We ran r²SCAN+rVV10 on Y3C (Immm) and found that its plasma frequency is 2.04 eV, its rms Fermi velocity is 2.51 ×10⁵ m/s, its resistivity times mean free path is 32.3 ×10⁻¹⁶ Ω m², its lowest plasma frequency is 1.35 eV, its highest plasma frequency is 2.67 eV and its resistivity times mean free path along best axis is 21.0 ×10⁻¹⁶ Ω m².